First-principles data

free-standing (100) slab of tetragonal (P42/nmc) Hf0.5Zr0.5O2 with 12 cation layers, Miller indices referred to a 3.6 × 3.6 × 5.2 Å cell, alternating Hf and Zr planes, clean surface; r2SCAN+rVV10 (remark: not checked against measurements); ⟨d_bond⟩ in cation layer 1 from the surface (both faces averaged): 2.108 Å; ⟨d_bond⟩ in cation layer 2 from the surface (both faces averaged): 2.137 Å; ⟨d_bond⟩ in cation layer 3 from the surface (both faces averaged): 2.111 Å; ⟨d_bond⟩ in cation layer 4 from the surface (both faces averaged): 2.138 Å; ⟨d_bond⟩ in cation layer 5 from the surface (both faces averaged): 2.127 Å; ⟨d_bond⟩ in cation layer 6 from the surface (both faces averaged): 2.139 Å
polar o-HfO2 (100) (bulk Pmn2_1, free-standing slab, 8 cation layers), indices for (a, b, c) = (3.4, 5.1, 3.8) Å, 3 H2O(ads) per 39 Å² on each side; r2SCAN+rVV10 (remark: not checked against measurements); ⟨d_bond⟩ in cation layer 1 from the surface (both faces averaged): 2.110 Å; ⟨d_bond⟩ in cation layer 2 from the surface (both faces averaged): 2.134 Å; ⟨d_bond⟩ in cation layer 3 from the surface (both faces averaged): 2.130 Å; ⟨d_bond⟩ in cation layer 4 from the surface (both faces averaged): 2.128 Å
freestanding corundum-type Al2O3 (α phase, R-3c) nanosheet with (01-12) faces and a thickness of 8 cation layers, indexing cell: 4.8 × 4.8 × 13.0 Å, surface substitution: 3 O by 2 N, substitutions per face: 1 per 24 Å² cell; r2SCAN+rVV10 (remark: not checked against measurements); ⟨d_bond⟩ in cation layer 1 from the surface (both faces averaged): 1.820 Å; ⟨d_bond⟩ in cation layer 2 from the surface (both faces averaged): 1.887 Å; ⟨d_bond⟩ in cation layer 3 from the surface (both faces averaged): 1.909 Å; ⟨d_bond⟩ in cation layer 4 from the surface (both faces averaged): 1.900 Å
isolated slab with 6 metal-atom layers built from bulk ferroelectric Pca21 ZrO2 in the (100) orientation, polar axis ∥ c, 1 (3 O → 2 N)/26 Å² per face; r2SCAN+rVV10 (remark: not checked against measurements); ⟨d_bond⟩ in cation layer 1 from the surface (both faces averaged): 2.085 Å; ⟨d_bond⟩ in cation layer 2 from the surface (both faces averaged): 2.138 Å; ⟨d_bond⟩ in cation layer 3 from the surface (both faces averaged): 2.146 Å